With GGA-PBEsol, we obtain for cubic antiperovskite La3AlN a density of states N(E) averaged over approximately EF ± 0.4 eV of 0.599 states/eV per atom.